Simulation summary

formula & system & theory & remark & result \\
\hline
In-Ga-Zn oxide (amorphous, 3:1:1 metal atomic ratio) & 42 In atoms, defect-free quenched configuration #7 & LAK on r2SCAN geometries & such values missed their lab check, which had only other elements; a learned potential made the glass & average magnitude of the ¹¹⁵In quadrupole coupling constant C_Q over all In atoms 212 MHz; mean absolute ¹¹⁵In quadrupolar coupling constant C_Q over the 16 sites coordinated by 5 O atoms 250 MHz; mean absolute ¹¹⁵In quadrupolar coupling constant C_Q over the 24 sites coordinated by 6 O atoms 186 MHz \\
In-Ga-Zn oxide (amorphous, 1:3:2 metal atomic ratio) & 12 In atoms, defect-free quenched configuration #8 & LAK on r2SCAN geometries & such values missed their lab check, which had only other elements; a learned potential made the glass & average magnitude of the ¹¹⁵In quadrupole coupling constant C_Q over all In atoms 204 MHz; mean absolute ¹¹⁵In quadrupolar coupling constant C_Q over the 4 sites coordinated by 5 O atoms 219 MHz; mean absolute ¹¹⁵In quadrupolar coupling constant C_Q over the 8 sites coordinated by 6 O atoms 196 MHz \\
a-InGaO (In:Ga = 1:5) & 12 In atoms, defect-free quenched configuration #4 & r2SCAN with semicore states & such values missed their lab check, which had only other elements; a learned potential made the glass & average magnitude of the ¹¹⁵In quadrupole coupling constant C_Q over all In atoms 193 MHz; mean absolute ¹¹⁵In quadrupolar coupling constant C_Q over the 4 sites coordinated by 5 O atoms 180 MHz; mean absolute ¹¹⁵In quadrupolar coupling constant C_Q over the 8 sites coordinated by 6 O atoms 199 MHz \\
In-Ga-Zn oxide (amorphous, 5:1:6 metal atomic ratio) & 30 In atoms, defect-free quenched configuration #7 & r2SCAN with semicore states & such values missed their lab check, which had only other elements; a learned potential made the glass & average magnitude of the ¹¹⁵In quadrupole coupling constant C_Q over all In atoms 210 MHz; mean absolute ¹¹⁵In quadrupolar coupling constant C_Q over the 15 sites coordinated by 5 O atoms 229 MHz; mean absolute ¹¹⁵In quadrupolar coupling constant C_Q over the 13 sites coordinated by 6 O atoms 185 MHz \\
In-Ga-Zn oxide (amorphous, 1:2:1 metal atomic ratio) & 18 In atoms, defect-free quenched configuration #5 & r2SCAN with semicore states & such values missed their lab check, which had only other elements; a learned potential made the glass & average magnitude of the ¹¹⁵In quadrupole coupling constant C_Q over all In atoms 261 MHz; mean absolute ¹¹⁵In quadrupolar coupling constant C_Q over the 10 sites coordinated by 5 O atoms 290 MHz; mean absolute ¹¹⁵In quadrupolar coupling constant C_Q over the 7 sites coordinated by 6 O atoms 225 MHz \\